DFT results

Formula; Symmetry; Case; Theory; Remark; Result; expt.
VNbC2; P-6m2, No. 187; neutral vanadium vacancy, 36-atom supercell, elemental reference states; PET-OMat-S (machine-learned potential); -; defect formation energy 5.68 eV; -
Ge3F8; P2_1/c, No. 14; P dopant on a Ge site (6-fold site), 16.7% P substitution; r²SCAN+rVV10; -; "lattice constant a 4.857 Å; lattice constant b 5.078 Å; mean distance from the doped site to its 6 nearest neighbours 1.621 Å; change in volume per atom 3.068 %"; -
monteponite (cadmium oxide); -; (001) surface, 4.7 Å thick film; r²SCAN+rVV10; -; theoretical band gap 0.41 eV; bulk CdO (Fm-3m): optical gap = 2.5 eV (direct)
InSn(10-10) surface; P6_3/mmc, No. 194; 4.0 Å thick film; MACE-MPA-0 (machine-learned potential); -; surface energy 0.37 J/m²; -
Ta4SeS; P4mm, No. 99; -; PBE+D3(BJ); -; volume 17.2 Å³ per atom; -
InGa2Al3Te6; -; free-standing 2D crystal; DFT-PBE; doubtful; ionization potential 5.13 eV; -
HfZrNi2Sn2; R3m, No. 160; -; PBE0; -; "theoretical widest gap near the Fermi level 1.252 eV; theoretical gap between filled and empty levels 1.252 eV"; -
RuNiSi2; P4/mmm, No. 123; -; DFT-PBEsol; -; volume 11.7 Å³ per atom; -